Calculated properties

According to r2SCAN, monoclinic CsRbZnO2 (C2/m) has a formation energy of -1.41 eV per atom.
According to r2SCAN, ZrSi2PoO8 (I-4m2) has a formation energy of -2.71 eV per atom.
At the PBE level, orthorhombic ThIr (Cmcm) shows a formation energy of -1.00 eV per atom.
At the r2SCAN level, orthorhombic KSr5TaO8 (Immm) shows a formation energy of -2.85 eV per atom.